Calculated properties

Compound & Symmetry & System & Functional & Calculated band-gap energy [eV] \\
\hline
BaLaNO & No. 160 & (112̄0)-oriented surface, 9.4 Å film & HISS & 1.81 \\